Computed values

Within PBEsol, tetragonal Li2LaAlO4 [#121] (+2.4% isotropic strain within the (110) plane) is found to have a volume of 11.4 Å³ per atom.

tetragonal Sr2PtH4 [#139] (+2% isotropic strain within the (001) plane) was studied in HSE06, where its volume equals 15.2 Å³ per atom.